{"compound": "gas-phase reaction AuMe(vtms) → AuMe + SiMe3(vinyl)", "system": "vtms: vinyltrimethylsilane", "method": "PBE0-D3(BJ)", "closest Au···C distance to the leaving ligand in the undissociated reactant [Å]": 2.221, "longest Au–C distance to the leaving group in the reactant [Å]": 2.235, "total Mayer-Wiberg bond order to the leaving ligand": 0.61, "Q_Bader(L), L = leaving ligand, reactant geometry [e]": 0.11, "vertical bond dissociation energy, electronic energy only [kJ/mol]": 147}